First-principles data

According to r²SCAN+rVV10, a surface O atom (bonded to H and Si, and to Zr of the adsorbate; 3.4 Å below the adsorbate-free surface's top heavy atom) beside intact adsorbed ZrCl4 on (101) face of alpha-cristobalite SiO2 with 2.4 O-bound trimethylsilyl groups and 2.4 OH groups per square nanometre (at a coverage of 0.61/nm²) (remark: one of several forms of this termination) has a bond length O-H of 0.97 Å, a bond length O-Si of 1.68 Å and a bond length O-Zr (to the adsorbate) of 2.31 Å.
According to RPBE//rev-vdW-DF2, NH2NH adsorbed on Rh(111) already carrying 9.9 F adatoms per square nanometre (A = 1.01 nm²) (remark: the same calculation in rev-vdW-DF2 missed its lab check on clean surfaces) has a formation energy (against NH3(g) and H2(g)) of 0.97 eV and a change in adsorption energy from the clean surface (positive if weaker) of -0.53 eV.
At the PBEsol on rescaled r²SCAN geometries level, a free-standing 1.73 nm thick (100) film of molybdenum [Im-3m] (11 monolayers, 300 K, transport along [011]) (remark: not checked against measurements) shows a ballistic conductance per width of 20.5 G₀/nm, a ballistic conductance per cross-sectional area of 0.924 ×10¹⁵ S/m², a ratio to the bulk's ballistic conductance per area of 0.748 and a ratio to the bulk's conductivity (at the same constant relaxation time) of 0.420.
According to DFT (r2SCAN), an O atom (bonded to 2 In and 1 Zn; 1.61 Å from the defect) at interstitial H (charge -1; as a hydroxyl; nearest metals Ga at 2.6 Å, Zn at 2.6 Å, Zn at 2.8 Å, In at 2.9 Å and In at 3.1 Å) in amorphous InGaZnO4 (remark: such values missed their lab check; a learned potential made the glass; metals trap two of the electrons, and in HSE06 such forms are almost never as stable as charge +1) has a quadrupole coupling C_Q of ¹⁷O of 3.04 MHz and a field-gradient asymmetry η of 0.76.
At the DFT (r2SCAN) level, an O vacancy near the interface of amorphous HfO2 on amorphous InGaZnO4 (5.2 Å into the amorphous InGaZnO4 from interface 2, at a site bonded to 1 Ga + 2 In) (remark: one site in one model; shallow levels aren't counted; includes a wider rearrangement of the stack; a lower structure may be missing) shows a stable charge across the gap of amorphous InGaZnO4 of 2 e.
According to r²SCAN+rVV10//rev-vdW-DF2, the reaction CH2CHCHC* → CHCHCHC* + H* on Ru(0001) (remark: not checked against measurements) has a reaction energy (each species adsorbed separately) of -0.54 eV.
At the LAK with a full core hole on r²SCAN geometries level, an O atom (neighbours Zn at 1.97 Å (which has 4 O), In at 2.13 Å (6 O), Zn at 2.13 Å (4 O), In at 2.15 Å (5 O); 2.89 Å from the defect) at an O vacancy (charge +2; the missing O was bonded to 2 Ga and 1 Zn; nearest metals Zn at 2.1 Å, Ga at 2.3 Å, Ga at 2.8 Å, Zn at 3.1 Å and In at 3.1 Å) in amorphous In-Ga-Zn oxide (In:Ga:Zn = 2:1:2) (1 eV broadening, energy scale calibrated to ZnO's measured peak) (remark: not checked against measurements; a learned potential made the glass) shows a peak cross-section of the O K-edge absorption (1st of 2 peaks) of 0.97 Mb and a peak cross-section of the O K-edge absorption (2nd of 2 peaks) of 0.78 Mb.
According to r²SCAN ΔSCF on r²SCAN+rVV10 geometries, a C atom (in C3H8HfN; bonded to 3 H and C) of the adsorbed product of the step O-H* + (O)2Hf(NEtMe)2* → (O)3Hf(NEtMe)* + HNEtMe (earlier: Hf(NEtMe)4 binds at O-H and loses NEtMe as HNEtMe, then the grafted group loses NEtMe as HNEtMe to another O-H) on hydroxyl-covered (0001) face of alpha-Al2O3 bearing 15.3 bridged OH groups per square nanometre (at a coverage of 0.73/nm²) (remark: its lab check passed, but had no case like this; the product may have lower forms) has a core-level C 1s binding energy (from the vacuum level of the adsorbate-free surface, calibrated to one measured line) of 289.09 eV.
According to DFT (r2SCAN), F interstitial at the coincidence-site-lattice interface between tetragonal WSi2(110) and N-terminated TiN(111) (solute coverage 1 atom per 0.71 nm², 4:9 coincidence cell, 0.2° rotation, TiN strained 1.2% and 0.4%) (remark: this method missed its lab check; an idealized interface, with no sites tried inside the TiN) has a Rice-Wang change in the work of separation per solute atom (negative if embrittling) (solute on the WSi2 fracture surface) of -1.78 eV and a change in the work of separation per area (solute on the WSi2 fracture surface) of -0.40 J/m².
At the r²SCAN+rVV10 level, tetraisopropoxohafnium adsorbed on a full inhibitor layer of acetic acid (bound by AcOH + NH2* → C2H3O2* + NH3; 4.3 per nm²) on a-Si3N4 with 4.3 NH2/nm² and 4.3 NH/nm² (supercell area of 1.16 nm²) (remark: crowded by its periodic images; one patch of a glass that a learned potential made; the slab has a lower form) shows a shortest distance from the molecule's Hf to an inhibitor's O of 2.39 Å, a height of the precursor's Hf above the undisturbed layer's top heavy atom of 1.4 Å and a net Bader charge of the adsorbed molecule of 0.00 e.
At the r²SCAN + one-dimensional multiphonon theory with HSE06 coupling level, the point defect Pd_Si in 4H-silicon carbide [P6_3mc] (Si(h) site, total magnetization 2 μ_B (q = 0) and 3 μ_B (q = -1)) (remark: from an extrapolated curve; other routes probably dominate; such values missed their lab check badly, and real capture can be far faster) shows a direct multiphonon capture cross-section at 300 K (hole capture at charge -1) of 1.1e-18 cm².
According to DFT (r2SCAN), the antipolar Pbca phase of ZrO2 with 12.5% C substitution on the cation sublattice (stress-free, Zr28C4O64 SQS supercell, one configuration) (remark: not checked against measurements) has a shortest edge of the pseudocubic cell of 5.043 Å, a middle edge of the pseudocubic cell of 5.141 Å and a longest edge of the pseudocubic cell of 5.304 Å.